DFT results

r2SCAN run on Ca3IrIn5 in P-62m, point defect Vac_In^0, In-rich finished: ΔEf = 1.11 eV
r2SCAN run on Hf26Nb2Mo4C19N13 in Pmmm, point defect Vac_N^0 finished: change in net magnetic moment per vacancy = 0.00 μ_B
an optimally tuned hybrid (PBE-based, with a spin-orbit correction) run on NaAgAl2F8 in Amm2 finished: min. direct gap minus Eg (optimally tuned hybrid DFT) = 0.00 eV
r2SCAN run on CdB6O10 in P213 finished: E_f = -2.39 eV/atom